1. cubic Ba2TiSnO6 (Fm-3m), at 6 GPa: CAM-B3LYP calculated lowest direct band-gap energy E_dir 8.094 eV
2. Hf2ZrS3Se3 (P3m1): MACE-MPA-0+D3(BJ) (machine-learned potential) c44 9.32 GPa, Poisson's ratio ν_H in the Hill approximation 0.209
3. orthorhombic Y3SbSe2 (Immm): MACE-MPA-0 (machine-learned potential) lowest optical phonon frequency at Γ (imaginary shown as negative) 54.23 cm-1
4. monoclinic BaAg2SiTe3Se (Cm): BLYP (remark: doubtful: it relaxed to a cell whose proportions differ from the given one's by over 8%) electron band mass 0.13 mₑ
5. α-Bi2SeO5: M06-HF calculated lowest direct band-gap energy E_dir 10.17 eV
6. trigonal K2AgIrH6 (P-3m1): rev-vdW-DF2 Hill-averaged shear modulus G_H 11.88 GPa, Hill-averaged Young's modulus 30.48 GPa, c11 37.44 GPa, c12 12.17 GPa, c13 0.37 GPa
7. cubic TiRh7 (Fm-3m), +3% biaxial strain in the (001) plane, other dimensions held: PET-MAD-S 1.6 (machine-learned potential) E_strained − E_unstrained 38.36 meV per atom, ⟨σ_∥⟩ (tension positive) 13.97 GPa
8. orthorhombic LiAgS (Cmme): PBEsol+D3(BJ)+SOC calculated bandgap 1.66 eV